## methylated a-SiO2 slab modeling SiOCH, bearing 2.8 Si-CH3 groups and 1.4 OH groups per nm², reaction Co(CO)3(NO) → Co(CO)2(NO)* + CO, 1.45 nm² cell
r²SCAN+rVV10 results
remark: this method missed its lab check on barriers; one patch of a glass that a learned potential made; the slab may have a lower form
Ea from the adsorbed state: 1.53 eV
transition-state energy referenced to the reactants at infinite separation: 1.02 eV